Calculated properties

MACE-MPA-0 (machine-learned potential) predicts that Au₂MgCaSi [I-4m2] has a bulk modulus of 66 GPa.
MACE-MPA-0 (machine-learned potential) gives CuCo₂W [I4/mmm] a bulk modulus of 246 GPa.
PET-MAD-S 1.6 (machine-learned potential) gives NbSiC₂ [R3m] a bulk modulus of 198 GPa.
SevenNet-0 (machine-learned potential) predicts that Ag₂CuSc [P4mm] has a bulk modulus of 88 GPa.
PBEsol predicts that TlLiRbSb [R3m] has a bulk modulus of 18 GPa.
PBEsol gives Sn₂AuIrMg₄ [P-6m2] a bulk modulus of 85 GPa.
PET-OMAD-S (machine-learned potential) gives Na₃As [P6₃/mmc] a bulk modulus of 23 GPa. As measured, Na3As (P63/mmc) has a bulk modulus of 24.5 GPa (α).
rVV10 predicts that YFI₂ [P6₃/mmc] has a bulk modulus of 31 GPa.
PBEsol gives PtLaAs [P6₃/mmc] a bulk modulus of 113 GPa.
PET-OMAD-S (machine-learned potential) predicts that TiHf₂N₂ [R-3m] has a bulk modulus of 197 GPa.
SevenNet-0 (machine-learned potential) predicts that ZnRh₂Ir [I4/mmm] (remark: doubtful: it relaxed to a cell whose proportions differ from the given one's by over 8%) has a bulk modulus of 233 GPa.
PET-OMAD-S (machine-learned potential) gives CdZn₃Mg₂Se₄Te₂ [P1] a bulk modulus of 50 GPa.
HSE06 predicts that Ca3PBr3 [Pm-3m] has a bulk modulus of 39 GPa.
PBEsol gives Sn₂BO₃Br [P321] a bulk modulus of 37 GPa.
PBEsol gives SnAlKO₄ [I-4] a bulk modulus of 35 GPa.
PET-MAD-S 1.6 (machine-learned potential) gives Cu₂RhBa₂ [R-3m] a bulk modulus of 30 GPa.
HSE06+D3(BJ) predicts that CN₂OS₂ [P2₁2₁2₁] has a bulk modulus of 10 GPa.
PBEsol gives B1 InN a bulk modulus of 179 GPa. As measured, it has a bulk modulus of 170 GPa (rocksalt).
PBEsol predicts that MoTi₂Nb₂Ta [Cmmm] has a bulk modulus of 169 GPa.
PBEsol gives ordered Ge₀.₇₅Si₀.₂₅O₂ [Cmmm] a bulk modulus of 245 GPa.
PBEsol predicts that SnSrSO₆ [P312] has a bulk modulus of 112 GPa.
PBEsol predicts that In₅N₃P₂ [R-3m] has a bulk modulus of 123 GPa.
PBEsol predicts that AuCu₃N [Pm-3m] has a bulk modulus of 177 GPa.
PBEsol gives CoKS₂ [R3m] a bulk modulus of 75 GPa.
PET-OMat-S (machine-learned potential) gives Sc2RuFe [P4/mmm] a bulk modulus of 64 GPa.
PBEsol gives In₂Zr₄BC [P-3m1] a bulk modulus of 115 GPa.
PBEsol gives Sc₆Si₂GeSe₃ [C2/m] a bulk modulus of 82 GPa.
PET-OMAD-S (machine-learned potential) gives In₅CuY [P4/mmm] a bulk modulus of 63 GPa.
MACE-MPA-0 (machine-learned potential) predicts that Zr6Sn2O [P-3m1] has a bulk modulus of 125 GPa.
PET-OMAD-S (machine-learned potential) gives CdZn5STe2Se3 [Cm] a bulk modulus of 56 GPa.
PBEsol gives ordered Cs₁.₅Rb₀.₅N₃I [P4] a bulk modulus of 15 GPa.
PBEsol gives BaMg2Pt [R3m] a bulk modulus of 38 GPa.